Simulation summary

We ran HSE06 ΔSCF on r2SCAN+rVV10 geometries on an F atom (in F5W; bonded to W; accepting an H bond from O; one of 4 alike) of the adsorbed product of the step O-H* + WF6 → O-WF5* + HF on hydroxylated rutile SnO2(110), with 4.7 terminal OH and 4.7 bridging OH per nm² (coverage 0.78 per nm²) (remark: its lab check passed, but had no case like this; the product may have lower forms) and found that its binding energy E$_b$ of the fluorine 1s level with respect to the vacuum level of the surface without adsorbates (calibrated to one measured line) is 691.05 eV.

When an F atom (bonded to Al of the surface) of reacted CF2 (split into CF (on Al and O) and F (on Al)) on bare, unpassivated amorphous Al$_2$O$_3$ (adsorbed at an areal density of 0.90/nm²) is calculated with HSE06 ΔSCF on r2SCAN+rVV10 geometries (remark: its lab check passed, but had no case like this; one small patch, and a learned potential made the glass; other products may be lower), the binding energy E$_b$ of the fluorine 1s level with respect to the vacuum level of the surface without adsorbates (calibrated to one measured line) is 690.17 eV.

We ran PBEsol ΔSCF on r2SCAN+rVV10 geometries on a surface F atom (bonded to Al; 0.1 Å below the adsorbate-free surface's top heavy atom; F-Al 1.67 Å; one of 2 alike) beside intact adsorbed aniline on partially F-terminated AlN(0001) (three F to every four top Al atoms) (adsorbed at an areal density of 1.00/nm²) (remark: its lab check passed, but had no case like this; the slab has an unscreened polarization field; the slab's own field lowers the top's lines by roughly 0.55 eV against the substrate's; a bond of the surface opens) and found that its binding energy E$_b$ of the fluorine 1s level with respect to the vacuum level of the surface without adsorbates (calibrated to one measured line) is 690.69 eV.

We ran r2SCAN ΔSCF on r2SCAN+rVV10 geometries on an F atom (bonded to N; one of 3 alike) of intact adsorbed NF3 on beta-Si$_3$N$_4$ (0001) (clean surface) (adsorbed at an areal density of 0.67/nm²) (remark: its lab check passed, but had no case like this; the surface is metastable, as it has a lower form; at best metastable, as a reacted form is lower; less sure, as electrons probably drifted into a level that the hole pulls down) and found that its binding energy E$_b$ of the fluorine 1s level with respect to the vacuum level of the surface without adsorbates (calibrated to one measured line) is 693.96 eV.